First-principles data

C at the symmetric Σ7 [-111] tilt grain boundary on the (321) plane in bcc W, 0.94 nm² per solute atom; r2SCAN (remark: not checked against measurements); E_seg^FS (interstitial site in bulk W → most stable site on either fracture surface, negative = bound): -2.18 eV